Calculated properties

- MgAg2SiS4 [I-4]: BLYP calculated energy gap 1.67 eV
- SnSiO4 [I4_1/a]: GLLB-SC calculated energy gap 3.93 eV